Simulation summary

[LDA] NbSbTi (P4/nmm), (100) surface, 8.8 Å film: work function = 3.63 eV
[r²SCAN+rVV10] HfS2Te2V, freestanding sheet: work function = 5.41 eV
[r2SCAN] Co2GaGe2 (P-3m1), (0001) surface, 9.4 Å film: work function = 4.74 eV
[optB88-vdW] Mg2Pd3Zn4 (C2/m), (010) surface, 3.9 Å film: work function = 3.01 eV
[AM05] AgMg3Sr4, (110)-oriented film, about 11 Å thick (on the ordered crystal's own axes), with Ba for the outermost Sr: work function = 1.26 eV
[HSE06] AuLa3Rh, (110)-oriented film, about 12 Å thick (on the ordered crystal's own axes), with Lu for the outermost La: work function = 3.06 eV
[HSE06] Ti4PtZn (P4/mmm), (101) surface, 8.9 Å film: work function = 3.12 eV
[SOGGA] BaBiIn3, (100)-oriented film, about 7 Å thick, with Ga for the outermost In: work function = 3.18 eV
[r2SCAN] Y4ZnGa3 (Imm2), (010) surface, 4.3 Å film: work function = 3.06 eV
[vdW-DF-cx] Al3Ti2Zn, (100)-oriented film, about 8 Å thick (on the ordered crystal's own axes), with Sn for the outermost Al: work function = 4.52 eV
[PBEsol] AgHfZr (I4mm), (100) surface, 4.8 Å film: work function = 3.72 eV
[r2SCAN] Cu5Pd (Cmmm), (100) surface, 7.3 Å film: work function = 4.66 eV
[r2SCAN] Ga2Ni3Sc (P63/mmc), (10-10) surface, 10.5 Å film: work function = 4.50 eV
[PBEsol] Ba6N2P (C2/m), (010) surface, 6.2 Å film: work function = 2.42 eV
[HSE06] CoNi2Pd (P-6m2), (11-20) surface, 7.7 Å film (remark: doubtful: the run may have ended in a false, metastable or unconverged electronic or spin state): work function = 4.34 eV
[BEEF-vdW] Ir3W (Pmmn), (100) surface, 8.7 Å film: work function = 5.51 eV